First-principles data

Within optB88-vdW on rev-vdW-DF2 geometries, an ordered monolayer of the sulfonic acid C18H38O3S (R-SO3H → RSO3* + ½ H2, R = octadecyl) on pristine Mo(110) (4.09 × 10¹⁴ molecules/cm², 2 per cell) (remark: not checked against measurements; noisy by about 0.05 eV) is found to have a work function of the uncoated surface of 4.85 eV.
Within r2SCAN+rVV10 on rev-vdW-DF2 geometries, an ordered monolayer of the thiol C2H6S (R-SH → RS* + ½ H2, R = ethyl) on pristine Au(111) (5.49 × 10¹⁴ molecules/cm², 2 per cell) (remark: not checked against measurements; without the herringbone reconstruction) is found to have a work function of the uncoated surface of 5.28 eV.
Within optB88-vdW on rev-vdW-DF2 geometries, an ordered monolayer of the sulfonic acid C4H10O3S (R-SO3H → RSO3* + ½ H2, R = butyl) on bare Cu(111) (3.64 molecules per nm², 1 per cell) (remark: not checked against measurements; noisy by about 0.05 eV) is found to have a work function of the uncoated surface of 5.08 eV.
An ordered monolayer of the thiol C12H26S (R-SH → RS* + ½ H2, R = dodecyl) on pristine Ru(0001) (5.29 × 10¹⁴ molecules/cm², 1 per cell) was studied in optB88-vdW on rev-vdW-DF2 geometries (remark: not checked against measurements; noisy by about 0.05 eV), where its work function of the uncoated surface equals 5.31 eV.
Within optB88-vdW on rev-vdW-DF2 geometries, an ordered monolayer of the carboxylic acid C5H10O2 (R-COOH → RCOO* + ½ H2, R = butyl) on pristine Ta(110) (5.21 × 10¹⁴ molecules/cm², 2 per cell) (remark: not checked against measurements; noisy by about 0.05 eV) is found to have a work function of the uncoated surface of 4.99 eV.
Within rev-vdW-DF2, an ordered monolayer of the carboxylic acid C12H24O2 (R-COOH → RCOO* + ½ H2, R = undecyl) on pristine W(110) (3.54 × 10¹⁴ molecules/cm², 1 per cell) (remark: not checked against measurements) is found to have a work function of the uncoated surface of 5.07 eV.
Within rev-vdW-DF2, an ordered monolayer of the thiol C8H18S (R-SH → RS* + ½ H2, R = octyl) on pristine Ir(111) (4.49 × 10¹⁴ molecules/cm², 2 per cell) (remark: not checked against measurements) is found to have a work function of the uncoated surface of 5.79 eV.
Within rev-vdW-DF2, an ordered monolayer of the thiol C6H6S (R-SH → RS* + ½ H2, R = phenyl) on pristine Ag(111) (3.47 × 10¹⁴ molecules/cm², 1 per cell) (remark: not checked against measurements) is found to have a work function of the uncoated surface of 4.80 eV.
Within optB88-vdW on rev-vdW-DF2 geometries, an ordered monolayer of the carboxylic acid C13H10O2 (R-COOH → RCOO* + ½ H2, R = biphenyl-4-yl) on pristine (100) face of TiN (4.48 × 10¹⁴ molecules/cm², 2 per cell) (remark: not checked against measurements; noisy by about 0.05 eV) is found to have a work function of the uncoated surface of 3.18 eV.